Computed values

## MgC₂ (#136)
DFT (r2SCAN) results
density: 2.10 g/cm³
energy above competing phases: 310 meV/atom
cohesive energy: 5.34 eV/atom
experimental value: density 2.07 g/cm³ (tetragonal)